{"compound": "BeZn₄Se₃Te₂", "space_group": "Imm2", "system": "(100) face, 8.1 Å thick film", "method": "DFT (PBEsol)", "electron affinity [eV]": 3.57}
{"compound": "BiInSe3", "space_group": "Pnma", "system": "(100) surface, 9.8 Å film", "method": "GAM", "electron affinity [eV]": 5.01}
{"compound": "HfSTe", "space_group": "P3m1", "system": "sheet, layer count 3", "method": "r2SCAN meta-GGA", "electron affinity [eV]": 4.66}
{"compound": "SrCaAg2As2", "space_group": "P-3m1", "system": "(11-20) surface, 11.1 Å film", "method": "HSE06 hybrid DFT", "electron affinity [eV]": 3.48}
{"compound": "Ba₂MgP₂", "space_group": "Cmc2₁", "system": "(100) face, 8.9 Å thick film", "method": "DFT (PBEsol)", "electron affinity [eV]": 2.52}
{"compound": "ordered Cd₀.₇₅Zn₀.₂₅S", "space_group": "R3m", "system": "(11-20) face, 8.1 Å thick film", "method": "BEEF-vdW", "electron affinity [eV]": 4.43}
{"compound": "InSbSeTe₂", "system": "neutral selenium vacancy defect in a sheet, 35-atom supercell", "method": "DFT (PBEsol)", "remark": "doubtful", "electron affinity [eV]": 4.73}
{"compound": "TiCl₂", "space_group": "C2/m", "system": "sheet, layer count 2", "method": "EV93", "electron affinity [eV]": 3.93}
{"compound": "AlN", "space_group": "P42/mnm", "system": "(110) surface, 5.6 Å film", "method": "DFT-LDA", "electron affinity [eV]": 4.42, "experiment": "AlN (P63mc): electron affinity 1.9 eV"}
{"compound": "CsHg₂GaSe₄", "space_group": "I222", "system": "(001) face, 9.1 Å thick film", "method": "DFT-LDA", "electron affinity [eV]": 4.04}
{"compound": "BaPb₂C₂O₆F₂", "space_group": "R-3m", "system": "sheet, layer count 2", "method": "HSE06 hybrid DFT", "electron affinity [eV]": 1.00}
{"compound": "hexagonal Y₂O₃", "space_group": "P-3m1", "system": "(10-11) face, 22.1 Å thick film", "method": "HISS", "electron affinity [eV]": 0.99, "experiment": "Y2O3 (Ia-3): electron affinity 1.84 eV"}
{"compound": "BaZn₂Bi₂", "space_group": "P-3m1", "system": "(10-11) face, 3.6 Å thick film", "method": "DFT (PBEsol)", "electron affinity [eV]": 3.77}
{"compound": "Ge₂BiSb₃Te₈", "space_group": "Pm", "system": "sheet, layer count 2", "method": "r2SCAN+rVV10", "remark": "doubtful", "electron affinity [eV]": 5.23}
{"compound": "ordered InP₀.₆Sb₀.₄", "space_group": "C2", "system": "(100) face, 19.4 Å thick film", "method": "DFT (PBEsol)", "electron affinity [eV]": 3.69}
{"compound": "SrSn₂Se₃", "system": "(010) film, thickness ≈ 11 Å, indices referred to the ordered cell, Te substituted for the outermost Se", "method": "r2SCAN meta-GGA", "remark": "doubtful: this method may have relaxed the cell to another structure than the given one", "electron affinity [eV]": 3.69}
{"compound": "MgPb₂SnSe₄", "space_group": "C2/m", "system": "(010) face, 4.2 Å thick film", "method": "HSE12", "electron affinity [eV]": 2.77}
{"compound": "YHBrI", "space_group": "P-3m1", "system": "sheet, layer count 3", "method": "r2SCAN+D3(BJ)", "remark": "doubtful", "electron affinity [eV]": 2.67}
{"compound": "InSiTe₃", "space_group": "C2/m", "system": "sheet, layer count 2", "method": "DFT-LDA", "electron affinity [eV]": 4.77}
{"compound": "Bi₂Te₃", "space_group": "Pnma", "system": "sheet, layer count 2", "method": "DFT-LDA", "electron affinity [eV]": 4.50, "experiment": "Bi2Te3 (R-3m): electron affinity 5.2 eV"}
{"compound": "MgZn3SeTe3", "space_group": "Cm", "system": "(010) surface, 10.7 Å film", "method": "r2SCAN meta-GGA", "electron affinity [eV]": 3.32}
{"compound": "CsBC₂F₈", "space_group": "P2₁/m", "system": "(010) face, 3.8 Å thick film", "method": "HSE06 hybrid DFT", "electron affinity [eV]": 1.16}
{"compound": "Rb₂PdBr₄Cl₂", "space_group": "I4/mmm", "system": "(101) face, 5.9 Å thick film", "method": "DFT (PBEsol)", "electron affinity [eV]": 5.21}
{"compound": "CaCdI₄", "space_group": "C2/m", "system": "sheet, layer count 2", "method": "TASK", "electron affinity [eV]": 3.38}
{"compound": "ordered Sn₀.₂₅Si₀.₂₅Ge₀.₅", "space_group": "Pmc2₁", "system": "(010) face, 7.1 Å slab, dangling bonds saturated with H", "method": "LAK", "electron affinity [eV]": 3.46}
{"compound": "ordered AgCl₀.₅Br₀.₅", "space_group": "Fmm2", "system": "(010) face, 17.7 Å thick film", "method": "LAK", "electron affinity [eV]": 4.30}
{"compound": "BiSeBr", "space_group": "P63mc", "system": "sheet, 3 layers", "method": "HSE12", "remark": "doubtful", "electron affinity [eV]": 5.46}
{"compound": "InGaS2Se", "space_group": "Cmc21", "system": "sheet, 1 layer", "method": "SCAN+rVV10", "electron affinity [eV]": 4.45}
{"compound": "VSiSb", "space_group": "P4/nmm", "system": "(100) face, 3.5 Å thick film", "method": "HSE06 hybrid DFT", "electron affinity [eV]": 4.19}
{"compound": "NaP", "system": "(001) film, about 10 Å thick, with Li for the outermost Na", "method": "HSE06 hybrid DFT", "electron affinity [eV]": 1.90}
{"compound": "Cu2CdSiSSe3", "space_group": "Cm", "system": "(010) surface, 4.0 Å film", "method": "HSE06 hybrid DFT", "electron affinity [eV]": 3.45}
{"compound": "PbFCl-type NdSF", "system": "(001) face, 6.8 Å thick film", "method": "DFT (PBEsol)", "electron affinity [eV]": 5.52}